- amorphous Ga-Zn oxide (Ga:Zn = 1:2), O atom (bonded to 1 Ga and 3 Zn; 3.15 Å from the defect) at interstitial H (charge +1; as a hydroxyl; nearest metals Zn at 2.3 Å, Zn at 2.4 Å, Ga at 2.5 Å, Zn at 2.8 Å and Zn at 3.0 Å): r2SCAN meta-GGA (remark: such values missed their lab check; a learned potential made the glass) quadrupole coupling C_Q of ¹⁷O 5.32 MHz, field-gradient asymmetry η 0.87